Calculated properties

Formula & Symmetry & System & Method & Remark & Mask-induced best-focus difference between two pitches [nm] & Absorber thickness for OD = 3 at λ = 193 nm [nm] & Dense-line contrast of the mask [%] & Film RI at 193 nm & Film extinction coefficient at 193 nm \\
\hline
Ba$_3$NiO$_5$ & No. 140 & gap: HSE06 & an index that was given by hand & with an index that was given by hand & 15.9 & 236 & 100 & 1.63 & 0.45 \\